First-principles data

At the DD-RSH-CAM level, a K_i center in β-silicon nitride (remark: this charge state isn't settled) shows a nearest-neighbor K-N distance (charge state -1) of 2.48 Å.